Computed values

crystal, symmetry, case, method, remark, result, experiment
monoclinic Bi4 S5 Se1, P2₁/m, -, PBEsol, -, bulk modulus B_0 38 GPa, -
(11-20) rhombohedral C1 Hf1 N1 Zr1 surface, R3m, slab thickness = 9.7 Å, PBE, -, electronic density of states near the Fermi level (within about 0.2 eV) 0.374 states/eV per atom, -
TlGaSeTe, P3m1, "sheet, 2 layers", HSE06, doubtful, electron affinity 4.78 eV, -
orthorhombic C1 Nb2 Si4 Ta3, Imm2, -, PBEsol, -, average distance between Si and its 6 nearest neighbours 2.689 Å, -
Ag3 Au1, -, "(0001)-oriented film, approximately 10 Å thick, with Mg on the outermost Ag sites", PBEsol, -, E_vac − E_F 4.23 eV, -
zinc-blende AlP, F-43m, "(110) surface, 5.8 Å film", SCAN, doubtful: it includes the strain energy of another functional's geometry, surface energy σ 1.13 J/m2, -
cubic Br1 Mo1 S1, F-43m, "V(Br) (q = 0), calculated in a cell of 24 atoms", LDA, doubtful, total spin magnetic moment of the cell 0.444 μ_B; max. atomic spin moment m_s 0.176 μ_B, -
monoclinic Al1 Ga1 Lu2 O6, Cm, -, PBEsol, -, average distance between Ga and its 4 nearest neighbours 1.944 Å; average distance between Lu and its 4 nearest neighbours 2.160 Å, -
monoclinic K1 Sb1 Se2, P2/c, -, PBE, -, CBM effective mass 0.39 m0, -
orthorhombic Ge5 Si3 Sn2, Imm2, -, r2SCAN, -, a 4.075 Å; b-axis length 20.45 Å; unit-cell parameter c 5.757 Å, -
Pd2Sb2TeSe, P21, -, r2SCAN, -, electronic density of states near the Fermi level (within about 0.4 eV) 0.405 states/eV per atom; energy relative to the composition-weighted average of PdSbSe and PdSbTe in their P213 forms 11.99 meV atom⁻¹, -
(100) monoclinic Al1 As2 Ga1 surface, C2, slab thickness = 14.2 Å, PET-OMat-S (machine-learned potential), -, surface energy σ 0.64 J/m2, -
orthorhombic O8 Si3 Sn1, Immm, "V(Si) (q = 0) (6-fold site), 36-atom simulation cell, with respect to the elemental phases", PBE, -, defect formation enthalpy ΔH_f 13.01 eV, -
orthorhombic Ge1 N4 Si2, Imma, "C(N) (next to 1 Ge and 3 Si), 1 in every 16 substituted", PBEsol, -, substitution energy 3.84 eV, -
rhombohedral Bi1 Sb1 Se1 Te2, R3m, "freestanding sheet, 1-layer", r2SCAN, doubtful: it includes the strain energy of another functional's geometry, enthalpy of formation -0.24 eV per atom, -
tetragonal Al1 Ga1 P2, P-4m2, "Hg(Ga), 1 in every 8 substituted", PBEsol, doubtful, substitution energy 1.87 eV, -
Ga3BP3Sb, Pmm2, "Si substituting for P (site 3 of 3), 1 in 12", PBEsol+D3(BJ), doubtful: it includes the strain energy of another functional's geometry, substitution energy 0.31 eV, -
orthorhombic Cr1 H2 O2, Cmc2₁, "freestanding sheet, 2 layers thick", vdW-DF-cx, not the ground state, max. atomic spin moment m_s 3.624 μ_B, -
arsenolamprite (As), -, "freestanding sheet, 2 layers thick", PBEsol+D3(BJ), doubtful, electronic density of states near the Fermi level (within about 0.2 eV) 0.041 states/eV per atom, -
PdAu, R-3m, -, PBEsol, doubtful, electronic density of states near the Fermi level (within about 0.2 eV) 0.675 states/eV per atom, -
BiSb3Te6, Cm, -, PBE+D3(BJ), -, volume per atom 31.3 Å^3/atom, -
(010) orthorhombic Al2 Ba3 Si2 surface, Immm, slab thickness = 7.7 Å, r2SCAN, -, electronic density of states near the Fermi level (within about 0.2 eV) 0.639 states/eV per atom, -
orthorhombic Cd3 P8 Zn1, C222, -, PBEsol, -, enthalpy of formation -0.12 eV per atom, -
(001) rutile SnO₂ surface, P4₂/mnm, slab thickness = 9.7 Å, revPBE+D3(BJ), -, electron affinity 5.87 eV, SnO2 (P42/mnm): electron affinity 4.45 eV